crystal  system  functional  remark  result
orthorhombic Hf0.5Zr0.5O2(100) on amorphous SiO2  Hf atom (bonded to 1 H at 2.02 Å and 7 O at 2.07 to 2.29 Å; bonded to the added H; 3.7 Å into the orthorhombic Hf0.5Zr0.5O2 from the interface) at interstitial H (charge -1; 4.2 Å into the orthorhombic Hf0.5Zr0.5O2 from the interface) in a stack  HSE06 ΔSCF  atoms' shifts narrowly missed their lab check; one small model of the interface; the alloy is an ordered stand-in; the frozen core made Hf's shifts 21% too large in test molecules  ΔBE Hf 4f vs. the mean reference line in pristine orthorhombic Hf0.5Zr0.5O2 -0.34 eV
a-HfO2/a-SiO2 stack  Hf atom (bonded to 6 O at 1.98 to 2.13 Å; 3.5 Å from the defect's centre; 3.4 Å into the amorphous HfO2 from the interface) at interstitial H (charge +1; 5.8 Å into the amorphous HfO2 from the interface) in a stack  PBEsol ΔSCF on HSE06 geometries  atoms' shifts narrowly missed their lab check; one small model of the interface; the frozen core made Hf's shifts 21% too large in test molecules  ΔBE(Hf 4f) vs. the interior mean of defect-free amorphous HfO2 0.00 eV; initial-state contribution to the Hf 4f core-level shift relative to the mean line position inside defect-free amorphous HfO2 -0.08 eV; final-state shift ΔEFS(Hf 4f) vs. the mean line inside a-HfO2 without the defect 0.08 eV